Computed values

α-cristobalite SiO2(101) slab with 4.9 single Si–OH groups per square nanometer of surface, reaction O-H* + BCl3 + NMe3 → O-BCl2* + NMe3·HCl (first ligand exchange), calculated in a cell of 1.63 square nanometers; transition-state theory on HSE06-D3(BJ)//r²SCAN+rVV10 with a ωB97M-V cluster correction (remark: r2SCAN+rVV10 missed its lab check on barriers; a higher saddle may lie on the way; other bonds change too); log10 surface reaction rate constant (s⁻¹, from the adsorbed state, 100 °C): 2.8; log10 surface reaction rate constant (s⁻¹, from the adsorbed state, 200 °C): 5.3; log10 surface reaction rate constant (s⁻¹, from the adsorbed state, 300 °C): 6.9; log10 surface reaction rate constant (s⁻¹, from the adsorbed state, 400 °C): 8.0